DFT results

Ca2PbTe3 (P-3m1) was studied in LDA (VWN), where its hole effective mass m_h* harmonically averaged over directions equals 0.312 m0.
CdHg2Zn2Se5 (R3m) was studied in HSE06 hybrid DFT, where its cell volume per atom equals 26.8 Å³/atom.
Within MACE-MPA-0 (machine-learned potential), HfZr3Sb2 (P1) is found to have a formation energy per atom of -0.59 eV atom⁻¹.
Within r2SCAN+D3(BJ)-ATM, Be2CdZn3Te6 (P3m1) (applied [1-100]–[11-20] shear of +4.5%) is found to have a computed bandgap of 1.68 eV.